First-principles data

Boltzmann equation in PBEsol predicts that BeZnSe₂ [R3m] (temperature: 300) has a mean κ_L at 300 K (BTE, PBEsol) of 22.54 W/(m K), a lowest directional κ_L at 300 K from the PBEsol phonon Boltzmann transport equation of 19.16 W/(m K), a lattice thermal conductivity anisotropy κ_max/κ_min at 300 K (PBEsol, BTE) of 1.27, a mean relative phonon linewidth at 300 K (BTE, PBEsol) of 0.65 % and a fraction of lattice thermal conductivity due to wave-like tunneling at 300 K from the Boltzmann transport equation with PBEsol of 0.24 %. r²SCAN+rVV10 predicts that TaNbSiTe4 [P21/c] (temperature: 300) has a 4-phonon to total scattering rate ratio for heat-carrying modes (phonon BTE, r2SCAN, 300 K) of 2.0 % and a mean free path above which phonons carry half of the heat at 300 K (Boltzmann transport, r²SCAN) of 85.8 nm. r²SCAN+rVV10 gives TaCsTe₃ [P6₃/mmc] a bulk modulus K of 22 GPa. r²SCAN+rVV10 predicts that the (110) surface of Cd2AsI [I-42d] has a surface energy of 0.37 J/m². PBEsol, on the structure from r²SCAN+U, of the electrons alone, at long wavelengths gives Nb₂Fe₂Pb₃BaO₁₂ [P4₂nm] a PBEsol refractive index of 2.782 and a PBEsol birefringence of 0.131. r2SCAN predicts that Sn6GeAs7 [R-3] has a bulk modulus K of 73 GPa. r2SCAN gives the (103) surface plane of AuCu₃BaTe₂ [P2₁/m] a surface energy of 0.46 J/m². r²SCAN+U predicts that VTi₂O₆ [P4₂/mnm] has a V/N of 10.2 Å³ per atom.